First-principles data

Calculations on Cd4 Hg2 S3 Se3 (P3m1) with TASK yield an average electron effective mass of 0.12 m0.
With DFT-r2SCAN, we obtain for Al1 As3 Ga4 Sb2 (Imm2) (at p = 1 GPa) an average electron effective mass of 0.06 m0.
With DFT-r2SCAN, we obtain for La3CuTiS7 (P63) (remark: doubtful) an average electron effective mass of 4.38 m0.
With DFT-r2SCAN, we obtain for Mg2Sb2O7 (P-1) (remark: doubtful) an average electron effective mass of 0.36 m0.